First-principles data

vdW-DF gives a neutral Al-on-Ni antisite in NiCu2Al (space group I-4m2) (32-atom cell, from the pure elements) (remark: doubtful: it includes the strain energy of another functional's geometry) a defect formation enthalpy ΔH<sub>f</sub> of 0.88 eV.